DFT results

| crystal | symmetry | case | theory | remark | result |
|---|---|---|---|---|---|
| conversion of surface-bound Zn(C2H5) and MoF5 into surface-bound Zn(C2H5)F and MoF4 on Mo(110) | - | - | RPBE//rev-vdW-DF2 | this method puts whole depositions too far uphill | surface reaction energy ΔE, each adsorbate in its own cell 0.46 eV |
| amorphous indium zinc oxide with an atomic In:Zn ratio of 1:2 | - | O atom (bonded to 1 In and 3 Zn; 3.73 Å from the defect) at interstitial H (charge -1; as H on metal; nearest metals Zn at 1.5 Å, In at 2.2 Å, Zn at 2.5 Å, In at 2.6 Å and Zn at 2.8 Å) | HSE06 on r2SCAN geometries | such values missed their lab check; a learned potential made the glass; usually not the lowest form at this charge; includes a lasting rearrangement of the glass | ¹⁷O quadrupole coupling C_Q (eQV_zz/h) -2.43 MHz |
| amorphous mixed oxide of indium, gallium and zinc in the atomic proportions 2:3:1 | - | In atom (bonded to 6 O; to 5 O without the defect; 3.72 Å from the defect) at an O vacancy holding one H (charge -1; as H on metal; the missing O was bonded to 1 In and 2 Ga; nearest metals Ga at 1.6 Å, Ga at 2.2 Å, In at 2.5 Å, Ga at 2.7 Å and Ga at 3.5 Å) | r2SCAN | such values missed their lab check, which had only other elements; a learned potential made the glass; it may ionize in a larger cell; metals trap two of the electrons, and in HSE06 such forms are almost never as stable as charge +1 | ¹¹⁵In NQCC (C_Q) -105 MHz; EFG tensor asymmetry 0.86 |
| heavily P-doped Si3Ge (P-4m2, doping level 1.5×10²¹ cm⁻³, 4.17% of Si replaced) | - | ordered alloy, periodic array of neutral dopants, site beside 4 Si, at the undoped r2SCAN lattice, site symmetry -42m, no spin-orbit coupling | LAK on r2SCAN geometries | not checked against measurements; another form is close in energy, and other methods may prefer it; the sampled k-points may miss some valleys | Fermi energy measured from the bottom of the conduction band in the dopant-free host with as many added electrons and a uniform neutralizing background 0.492 eV |
| 4H-SiC | P63mc | interstitial Fe, 4H polytype, charge +1, spin 3/2, about C3v symmetry, nucleus: C with 4 Si at 1.86 to 2.01 Å and 1 Fe at 2.09 Å, 2.09 Å from the atom with the most spin, mean of 3 alike | HSE06 | - | smallest-magnitude principal value of the ¹³C hyperfine tensor 2.03 MHz; A(¹³C) principal value (second largest in magnitude) 4.50 MHz; A(¹³C) principal value (largest in magnitude) 7.48 MHz; core-polarization contribution to the ¹³C isotropic hyperfine coupling constant -0.96 MHz |
| atomic H adsorbed on GaN(10-10), with one NH2 on each top Ga and one H on each top N | - | coverage 1.01 per nm² | r2SCAN+rVV10 | a self-trapped state could be lower; the gap nearly closes, so it's sensitive to the cell and method | sum of the net atomic Bader charges over the adsorbate 0.44 e; shift in the local vacuum level above the surface upon adsorption -0.66 eV; adsorbate spin magnetic moment from Hirshfeld partitioning (absolute value) 0.01 μ_B |
| ZrSiO4 | I41/amd | Mg migration by the interstitial mechanism, path: the lowest for long-range travel along one line, charge +2 | PBEsol | not checked against measurements | migration barrier 0.29 eV; volume of migration, defined as +∂E_m/∂p 1.4 Å³; biaxial strain sensitivity of the activation energy for migration, (001) plane, tension positive -50 meV/%; slope of the hopping barrier versus tensile strain for uniaxial loading along [100] -24 meV/% |
| amorphous InGaZnO4 | - | H atom (neighbours Ga at 1.68 Å (which has 4 O), In at 2.05 Å (5 O); nearest O at 2.49 and 2.50 Å) at an O vacancy holding two H (charge +1; as two H on metals; the missing O was bonded to 2 In, 1 Ga and 1 Zn; nearest metals Ga at 2.1 Å, In at 2.2 Å, Zn at 2.3 Å, In at 2.5 Å and Zn at 3.2 Å) | r2SCAN | a learned potential made the glass; the structure isn't a minimum in HSE06; this form is never the stable one in HSE06 | s-projected atomic spin population (PAW sphere) 0.001 electrons |
| PH adsorbed on the Rh(211) surface | - | - | optB88-vdW//rev-vdW-DF2 | the same calculation in rev-vdW-DF2 missed its lab check | energy of formation from PH3(g) and H2(g) -2.76 eV |
| reaction tmm* → CH2C(CH)CH2* + H* on Mo/N-terminated β-Mo2N(001) | - | tmm: trimethylenemethane | optB88-vdW//rev-vdW-DF2 | not checked against measurements; the program warned about an electronic state | surface reaction energy ΔE, each adsorbate in its own cell 0.08 eV |
| bixbyite In2O3 | Ia-3 | Ti on In's site next to a vacancy of In, charge -1, spin 1/2, on the In site with 6 O at a mean 2.18 Å and the In site with 6 O at a mean 2.19 Å, about C1 symmetry, nucleus: Ti with 6 O at 1.82 to 2.22 Å, part of the defect, 5.28 Å from the atom with the most spin | HSE06 | transition-metal guests' couplings missed their lab check; this charge is never the stable one | smallest-magnitude principal value of the ⁴⁷Ti hyperfine tensor 0.04 MHz; intermediate-magnitude principal value of the ⁴⁷Ti hyperfine tensor 0.05 MHz; largest-magnitude principal value of the ⁴⁷Ti hyperfine tensor -0.05 MHz; core correction A_1c to the isotropic ⁴⁷Ti HFCC -0.01 MHz |
| clean (100) surface of silicon with p(2×2) ordering of buckled dimers | - | C atom (in C4H10Ga; bonded to 3 H and C; one of 2 alike) of reacted GaEt3 (split into C4H10Ga (on Si) and C2H5 (on Si)), coverage 0.85 per nm² | r2SCAN on r2SCAN+rVV10 geometries | other products may be lower | atoms-in-molecules (AIM) charge on C in the ground state 0.03 e; net Bader charge of the core-ionized carbon atom, core-hole charge included -1.12 e; core-hole-induced increase in the adsorbate's Bader electron count (overestimates CT) 0.25; spread of the C 1s initial-state shifts across like atoms (highest minus lowest) 0.15 eV |
| gaseous Ti(SH) | - | name: (sulfanyl)titanium | B2GP-PLYP-D3(BJ)//ωB97X-D3(BJ) | the doublet is spin-contaminated, so the true gap may differ much | doublet-state electronic energy with respect to the quartet state 0.35 eV |
| anatase TiO2 | I41/amd | point defect P_Ti | r2SCAN with HSE06 band edges + a hydrogenic model with r2SCAN's band mass | the host's gap is unsure; this method missed its lab check | (+/0) level relative to the valence band maximum 3.63 eV; (+/0) level's depth below the conduction band minimum 0.00 eV |
| free-standing ZrO2 slab (parent phase: tetragonal P42/nmc, orientation: (110), cation layers: 4) | - | indexed on a 3.6 × 3.6 × 5.2 Å cell, bare, held to its symmetry | r2SCAN+rVV10 | not checked against measurements; keeps its phase only while its symmetry is held; the k-mesh can miss a band edge | average bulk-based EA of the two surfaces 3.59 eV |
| α-cristobalite SiO2(101) surface with 4.9 single silanol groups per nm² | - | F atom (in F4P; bonded to P; F-P 1.60 Å; one of 2 alike) of reacted PF5 (split into F4HOP (with OH from the slab, with no bond to the surface) and F (on Si)), coverage 0.61 per nm² | HSE06 ΔSCF on r2SCAN+rVV10 geometries | not checked against measurements; other products may be lower | ΔBE(F 1s) relative to the site-averaged value for F bonded to P in gas-phase PF5 -2.23 eV |
| Si,C-codoped wurtzite AlN with 8.33% of the cation sites occupied by Si and 8.33% of the anion sites by C | - | stress-free, one quasi-random Al44Si4C4N44 cell | LDA | not checked against measurements | a lattice parameter 3.089 angstrom; lattice constant c 4.946 angstrom |
| amorphous mixed oxide of indium, gallium and zinc in the atomic proportions 5:1:3 | - | Ga atom (bonded to 4 O; 2.22 Å from the defect) at interstitial H (charge -1; as H on metal; nearest metals In at 1.9 Å, In at 2.1 Å, Ga at 2.2 Å, Zn at 3.0 Å and Zn at 3.1 Å) | r2SCAN | such values missed their lab check; a learned potential made the glass; usually not the lowest form at this charge | gallium-71 quadrupolar coupling C_Q -13.3 MHz; EFG tensor asymmetry 0.53 |
| the aqueous equilibrium [TaO(OH)3(H2O)2] + C4H6O4 ⇌ [TaO(C4H5O4)(OH)2(H2O)2] + H2O | - | ligand, in any protonation state: succinate | r2SCAN-D4/SMD//B3LYP-D4 with 12 explicit outer waters | not checked against measurements, and ωB97M-V/SMD's mean absolute error on binding constants is 1.8 log units | logarithm of the equilibrium constant (log_10 K) at 25 °C 1.8 |
| amorphous mixed oxide of indium, gallium and zinc in the atomic proportions 1:1:2 | - | O atom (neighbours Ga at 1.85 Å (which has 3 O), Zn at 2.02 Å (4 O), In at 2.14 Å (5 O); 2.65 Å from the defect) at an O vacancy (charge +1; the missing O was bonded to 2 Ga and 1 Zn; nearest metals Ga at 1.7 Å, Ga at 2.2 Å, Ga at 3.1 Å, Zn at 3.3 Å and Zn at 3.4 Å) | LAK on r2SCAN geometries | a learned potential made the glass; this form is never the stable one in HSE06 | s-projected atomic spin population (PAW sphere) 0.005 electrons; p-orbital spin population in the atom's PAW sphere 0.038 electrons |
| reaction NbH2(Cp)* → NbH2* + (Cp)* on Si-terminated NbSi2(10-12) | - | - | harmonic transition-state theory on r2SCAN+rVV10//rev-vdW-DF2 | the same calculation in rev-vdW-DF2 missed its lab check on barriers; the surface itself rearranges; the path may rise further; only an estimate, as no saddle converged; further bonds break past the saddle | log10 of the rate constant of the forward reaction in s⁻¹ at 200 °C -23.0; log10 of the rate constant of the forward reaction in s⁻¹ at 300 °C -16.8; log10 of the rate constant of the forward reaction in s⁻¹ at 400 °C -12.5; base-10 logarithm of the per-site reverse rate constant in s⁻¹ at 300 °C and unit coverages -0.4 |
| SiH3I adsorbed on the (111) facet of CoSi2 with Si as the terminating layer | - | - | detailed balance with unit sticking on r2SCAN+rVV10//rev-vdW-DF2 | the same calculation in rev-vdW-DF2 missed its lab check on binding energies | log10 of the desorption rate constant in s⁻¹ at 200 °C 11.9; log10 of the desorption rate constant in s⁻¹ at 300 °C 12.4; log10 of the desorption rate constant in s⁻¹ at 400 °C 12.7 |
| Mo2C | Pbcn | point defect H_i, under 1 bar of H2, if no compound forms | RPBE on rescaled r2SCAN geometries | not checked against measurements | log10 of the equilibrium concentration of dissolved H in atoms per host atom at 100 °C -7.6; log10 of the equilibrium concentration of dissolved H in atoms per host atom at 400 °C -5.8; log10 of the equilibrium concentration of dissolved H in atoms per host atom at 800 °C -5.0 |
| calcium and tantalum co-doped GaN, rocksalt phase, at 8.33% and 4.17% of the cation sites, respectively | - | stress-free, one quasi-random Ga42Ca4Ta2N48 cell | r2SCAN+rVV10 | not checked against measurements | a lattice parameter 4.288 angstrom |